{"compound": "zinc-blende CdTe", "space_group": "F-43m", "system": "P-for-Te substitution neighboring a missing Cd atom", "method": "HSE06", "remark": "the host may rearrange around P_Te–v_Cd(+1); the host may rearrange around P_Te–v_Cd(-1); P_Te–v_Cd can rearrange into a lower defect", "(1+/1-) CTL above the VBM [eV]": 0.65, "(1+/1-) CTL below the CBM [eV]": 0.86}
{"compound": "Ba2PtZrO6", "space_group": "Fm-3m", "system": "N on O's site", "method": "r²SCAN with HSE06 band edges", "emission linewidth at 300 K for hole capture by the -1 charge state [eV]": 0.50}